First-principles data

PBE0-D3(BJ)//ωB97X-D3(BJ) run on gaseous TiCl3(NH2), name: amidotrichlorotitanium (remark: not checked against measurements) finished: IP_vert = 10.27 eV, adiabatic IE = 9.73 eV, vertical electron affinity = 1.70 eV, EA_adiab = 2.21 eV, anion vertical electron detachment energy (VEDE) = 2.66 eV